Simulation summary

sulfur dioxide (SO2) (P4_2/mnm, No. 136) by TASK => density of electronic states g(E) within roughly 0.2 eV on either side of the Fermi level 0.098 states/eV per atom
NbSiSe (P4/nmm, No. 129) by rev-vdW-DF2 => density of electronic states g(E) within roughly 0.2 eV on either side of the Fermi level 0.454 states/eV per atom